DFT results

## karrooite (Ti<sub>2</sub>MgO<sub>5</sub>), (001) surface plane, film thickness 5.0 Å
PBEsol results
theoretical bandgap energy: 2.8 eV
measured: bulk Ti2MgO5 (Cmcm): band gap = 3.6 eV (298 K)

## Fe<sub>2</sub>VTi in #123, (110) surface plane, film thickness 4.1 Å
PBEsol results
WF: 4.4 eV

## Al3GaN4 in P-43m
r2SCAN results
V/N: 11 Å³/atom

## ordered W<sub>0.25</sub>Mo<sub>0.75</sub>N in #187
PET-MAD-S 1.6 (machine-learned potential) results
isotropic shear modulus μ (Hill approximation): 158.3 GPa
Hill-averaged Young's modulus: 398.4 GPa
C<sub>11</sub>: 458.8 GPa
C<sub>12</sub>: 196.8 GPa
C<sub>13</sub>: 153.9 GPa
C<sub>33</sub>: 549.7 GPa

## alpha-Ga, substitutional tin dopant, 1 in every 32 substituted
PBEsol results
lattice parameter a: 4.634 angstrom
cell parameter along the b axis: 7.623 angstrom
cell parameter along the c axis: 4.470 angstrom
average nearest-neighbor distance at the 7-coordinate dopant site: 2.835 angstrom
change in average atomic volume: 1.683 %

## Y<sub>3</sub>LaSe<sub>4</sub> in #221, lutetium-on-lanthanum substitution, 1 in every 4 substituted
PBEsol results
DOS within ~0.4 eV of E<sub>F</sub>: 0.497 states/eV per atom

## In3GaSe3S in Pm, sheet, 2 layers
r2SCAN+rVV10 results
theoretical smallest direct gap: 1.621 eV

## Ba<sub>2</sub>Te<sub>3</sub> in #109, (110) surface plane, film thickness 9.4 Å
PBE results
IP: 4.4 eV